According to PET-MAD-S 1.6 (machine-learned potential), MgAu2AgAl2 [P-3m1] has an average volume per atom of 16.9 Å³ per atom. According to EAM (force field), CoPtNi3 [R3m] has an average volume per atom of 11.7 Å³ per atom.